FeAl6Si2 (P-62m), (10-10) surface, 5.8 Å film by HSE06 -> magnetization M 0.23 Bohr magnetons per atom
rhombohedral RhNiCu<sub>2</sub>(11-20) surface (R-3m), 6.4 Å thin film by r2SCAN -> magnetization M 0.32 Bohr magnetons per atom
monoclinic Mg<sub>2</sub>RuIrZn<sub>2</sub> (Pm) by PBEsol -> magnetization M 0.07 Bohr magnetons per atom
MgNbCo<sub>2</sub>, (110)-oriented film, about 11 Å thick, with gallium in place of the outermost magnesium by r2SCAN -> magnetization M 0.49 Bohr magnetons per atom
schreibersite (Fe<sub>2</sub>NiP) by PBEsol -> magnetization M 0.88 Bohr magnetons per atom
cubic RhNi<sub>3</sub> (Pm-3m) by HSE06 -> magnetization M 1.04 Bohr magnetons per atom
tetragonal Co<sub>4</sub>PtNi<sub>4</sub>(110) surface (I4/mmm), 5.3 Å thin film by PBEsol -> magnetization M 1.20 Bohr magnetons per atom
hexagonal UAu<sub>2</sub> (P6/mmm) by GAM (remark: not the ground state) -> magnetization M 1.12 Bohr magnetons per atom
Rh4Co (C2/m), (001) surface, 5.6 Å film by PBEsol -> magnetization M 0.46 Bohr magnetons per atom
trigonal NaMgCuF<sub>6</sub>(11-20) surface (P312), 10.3 Å thin film by PBEsol -> magnetization M 0.11 Bohr magnetons per atom
tetragonal MgMnGe(100) surface (P4/nmm), 7.7 Å thin film by r2SCAN -> magnetization M 1.11 Bohr magnetons per atom
rhombohedral FeCo<sub>3</sub>Ni<sub>3</sub>(11-20) surface (R3m), 6.1 Å thin film by optPBE-vdW -> magnetization M 1.42 Bohr magnetons per atom
trigonal SrRuFeO<sub>6</sub> (P312) by PBEsol+SOC -> magnetization M 0.43 Bohr magnetons per atom
trigonal BaIrPtO<sub>6</sub>(11-20) surface (P312), 7.9 Å thin film by HSE06 -> magnetization M 0.04 Bohr magnetons per atom
monoclinic Ti<sub>2</sub>MnTe<sub>6</sub> (C2/m), 2D form, thickness of 2 layers by r2SCAN+rVV10 -> magnetization M 0.37 Bohr magnetons per atom
tetragonal RuCoNi(110) surface (I4mm), 10.8 Å thin film by r2SCAN+rVV10 -> magnetization M 1.27 Bohr magnetons per atom
tetragonal Fe<sub>4</sub>Zn<sub>3</sub>(101) surface (I4/mmm), 8.6 Å thin film by HSE06 -> magnetization M 1.66 Bohr magnetons per atom
tetragonal UOS(100) surface (P4/nmm), 9.4 Å thin film by PBEsol -> magnetization M 0.63 Bohr magnetons per atom
RhMnSe4 (P2/m), sheet, 1 layer by HSE06 -> magnetization M 0.38 Bohr magnetons per atom
rhombohedral RuCo<sub>2</sub>Ni(11-20) surface (R3m), 6.3 Å thin film by r2SCAN -> magnetization M 1.30 Bohr magnetons per atom
tetragonal Ti<sub>4</sub>CrWGa<sub>4</sub> (P4/m) by PBEsol+SOC -> magnetization M 0.25 Bohr magnetons per atom
rhombohedral AcCuF<sub>6</sub>(11-20) surface (R-3m), 7.1 Å thin film by r2SCAN -> magnetization M 0.25 Bohr magnetons per atom
tetragonal Sc<sub>3</sub>CoIn<sub>2</sub> (P4/mmm) by HSE06 -> magnetization M 0.11 Bohr magnetons per atom
rhombohedral PtPdNi<sub>2</sub>(11-20) surface (R3m), 4.0 Å thin film by HSE06 -> magnetization M 0.72 Bohr magnetons per atom
FeCo4Al5 (P4/mmm), (110) surface, 4.0 Å film by r2SCAN -> magnetization M 0.80 Bohr magnetons per atom
L21 DyAu2In by PBEsol+SOC -> magnetization M 1.16 Bohr magnetons per atom
trigonal Ti<sub>3</sub>Pd<sub>4</sub>In<sub>2</sub>(10-10) surface (P-3m1), 7.7 Å thin film by PBEsol+SOC -> magnetization M 0.13 Bohr magnetons per atom
VGeO4 (I41md) by WC -> magnetization M 0.17 Bohr magnetons per atom
L12 MnPd3 (Pm-3m), (111) surface, 4.4 Å film by HISS -> magnetization M 1.29 Bohr magnetons per atom
Hf3Mn2Ag (P4/mmm), (110) surface, 8.8 Å film by WC -> magnetization M 0.31 Bohr magnetons per atom
cubic Fe<sub>3</sub>Sn(111) surface (Pm-3m), 4.3 Å thin film by LDA -> magnetization M 1.80 Bohr magnetons per atom
CoAg3Cu2 (C2/m), (110) surface, 10.3 Å film by PBEsol -> magnetization M 0.28 Bohr magnetons per atom